Computed values

r2SCAN meta-GGA gives ZnZr2Se4 in Fd-3m a plasma frequency ω$_{p}$ of 2.77 eV, a square root of the mean-square Fermi velocity of 3.32 ×10⁵ m/s and a ρλ of 23.3 ×10⁻¹⁶ Ω m². r²SCAN+rVV10 predicts that C12H36AgBiI12N4 in P-1 has a 4d-projected electron count per Ag site in the occupied bands of 9.9, a VBM-referenced center of mass of the occupied Ag 4d partial DOS of -2.80 eV, a 6s-projected electron count per Bi site in the occupied bands of 2.0, a VBM-referenced center of mass of the occupied Bi 6s partial DOS of -10.53 eV, a 6p-projected electron count per Bi site in the occupied bands of 2.1 and a VBM-referenced center of mass of the occupied Bi 6p partial DOS of -3.35 eV. HSE06 hybrid DFT predicts that Ni$_{3}$S$_{4}$Ta in P$\bar{4}$3m has a magnitude of the largest Ni magnetic moment within atomic spheres of 0.94 μ_B. r2SCAN meta-GGA gives Hf$_{3}$MoV$_{8}$ in P3m1 a 5d-projected electron count per Hf site in the occupied bands of 3.1, a centroid of the occupied Hf 5d PDOS (E$_{F}$ = 0) of -1.31 eV, a 3d-projected electron count per V site in the occupied bands of 4.0, a centroid of the occupied V 3d PDOS (E$_{F}$ = 0) of -1.12 eV, a 4d-projected electron count per Mo site in the occupied bands of 5.3 and a centroid of the occupied Mo 4d PDOS (E$_{F}$ = 0) of -1.58 eV. r2SCAN meta-GGA predicts that F$_{4}$O$_{2}$OsRb$_{2}$ in C2/m has an energy separation between the two highest valence bands of 2.13 eV. r2SCAN meta-GGA predicts that Hf$_{2}$SnZr in Cmcm has a plasma frequency ω$_{p}$ of 2.70 eV, a square root of the mean-square Fermi velocity of 3.65 ×10⁵ m/s, a ρλ of 26.0 ×10⁻¹⁶ Ω m², an ω$_{p}$,min of 2.13 eV, a highest plasma frequency ω$_{p}$ in any direction of 3.13 eV and a ρλ product along the best axis of 19.1 ×10⁻¹⁶ Ω m². r2SCAN meta-GGA gives Mg2Ir5AlB2 in P4/mbm a rigidity modulus of 124 GPa, a Young's modulus (Y) of 317 GPa, a Poisson's ratio of 0.27, a calculated density of 13.7 g/cm3, an incompressibility K of 234 GPa and a universal anisotropy of 0.11. r2SCAN meta-GGA gives InNiRhZr in F$\bar{4}$3m a Zr 4d partial density of states at the Fermi level per eV per Zr atom of 0.36, a Ni 3d partial density of states at the Fermi level per eV per Ni atom of 0.41, a Rh 4d partial density of states at the Fermi level per eV per Rh atom of 0.43, an In 5s partial density of states at the Fermi level per eV per In atom of 0.014 and an In 5p partial density of states at the Fermi level per eV per In atom of 0.19. r²SCAN+rVV10 gives As$_{2}$GaK$_{2}$Na in Ibam a magnitude of the Na quadrupole coupling constant of 2.64 MHz, a Na NQR frequency ν$_{NQR}$ (highest line) of 1.33 MHz, a V$_{zz}$(Ga) of 0.44 ×10²¹ V/m², a gallium electric field gradient (EFG) asymmetry parameter of 0.05, a magnitude of the Ga quadrupole coupling constant of 1.80 MHz and a Ga NQR frequency ν$_{NQR}$ (highest line) of 0.903 MHz. r2SCAN meta-GGA predicts that Ga$_{4}$S$_{7}$Sn in Pmn2$_{1}$ has a formation energy from the elements of -0.77 eV/atom. r2SCAN meta-GGA predicts that NiP$_{2}$W in P6$_{3}$/mmc has a 5d-projected electron count per W site in the occupied bands of 5.2, a centroid of the occupied W 5d PDOS (E$_{F}$ = 0) of -3.88 eV, a 3d-projected electron count per Ni site in the occupied bands of 8.8, a centroid of the occupied Ni 3d PDOS (E$_{F}$ = 0) of -3.12 eV, a 3p-projected electron count per P site in the occupied bands of 3.6 and a centroid of the occupied P 3p PDOS (E$_{F}$ = 0) of -5.20 eV. r2SCAN meta-GGA predicts that Ge$_{2}$LaMgPd in I$\bar{4}$m2 has an interband ε$_{2}$ at 0.5 eV of 5.4, an interband ε$_{2}$ at 0.75 eV of 21, an interband ε$_{2}$ at 1 eV of 36, an interband ε$_{2}$ at 1.25 eV of 24, an interband ε$_{2}$ at 1.5 eV of 21 and an interband ε$_{2}$ at 2 eV of 15. HSE06 hybrid DFT predicts that CuPtF6 in P-1 has a calculated band gap of 3.54 eV. r2SCAN meta-GGA gives C$_{4}$MgY$_{3}$ in Immm a ρλ along the worst axis of 31.5 ×10⁻¹⁶ Ω m². r²SCAN+rVV10 predicts that Ca2HgCl6 in C2/m has a V$_{zz}$(Ca) of 1.16 ×10²¹ V/m², a calcium electric field gradient (EFG) asymmetry parameter of 0.11, a magnitude of the Ca quadrupole coupling constant of 1.15 MHz and a Ca NQR frequency ν$_{NQR}$ (highest line) of 0.245 MHz. HSE06 hybrid DFT gives Pt$_{2}$S$_{3}$Tl in R$\bar{3}$m a calculated minimum vertical gap between the valence and conduction bands of 1.53 eV, a calculated band gap with SOC of 1.20 eV and a calculated direct band gap with SOC of 1.20 eV. r²SCAN+rVV10 gives Hg2CrTa2S6 in C2/m a μ_0M_s of 0.092 T and a P(E$_{F}$) of -86 %. r²SCAN+rVV10 gives CdCl$_{6}$HgRb$_{2}$ in I4/m an electron band mass of 0.36 m_0. r2SCAN meta-GGA predicts that AuSiY in Immm has a ⟨V$_{Bader}$⟩(Y) of 15.4 Å³, a ⟨V$_{Bader}$⟩(Au) of 26.6 Å³ and a ⟨V$_{Bader}$⟩(Si) of 19.8 Å³. r²SCAN+U+rVV10 predicts that Br$_{6}$CsMnTm in P312 has a net magnetisation without the 4f contribution of 5 μB per formula unit and a μ₀M (excl. 4f moments) of 0.17 T. r²SCAN+rVV10 predicts that MoS$_{4}$Se$_{2}$W$_{2}$ in P3m1 has a m$_{h}$* (ab plane) of 0.63 m_0 and an effective hole mass along the crystallographic c axis of 4.1 m_0. r2SCAN meta-GGA predicts that BBaPt$_{4}$ in P6/mmm has a calculated band gap of 0.00 eV. r2SCAN meta-GGA predicts that Ge$_{3}$Sb$_{3}$Y$_{10}$ in P$\bar{6}$2m has a rigidity modulus of 47.0 GPa, a Young's modulus (Y) of 116 GPa, a Poisson's ratio of 0.23, a calculated density of 5.78 g/cm3, an incompressibility K of 71.0 GPa and a universal anisotropy of 0.06. r2SCAN meta-GGA gives Ag2NiCr3Se8 in R-3m a Ni–Se nearest-neighbor distance of 2.46 angstrom, a Cr–Se nearest-neighbor distance of 2.51 angstrom and an Ag–Se nearest-neighbor distance of 2.54 angstrom.